DFT results

DFT-r2SCAN gives ordered Ga0.75Al0.25P0.25Sb0.75 (Cm) ((010) in-plane biaxial strain of -2%) a longest Ga–neighbour distance in the first coordination sphere of 2.653 Å and a (010) out-of-plane strain of 1.230 %.

r2SCAN+SOC gives LaScAl2 (P4/mmm) a density of states within about 0.2 eV of the Fermi energy of 0.520 states/eV per atom and an average electron speed at the Fermi level of 4.281 10⁵ m/s.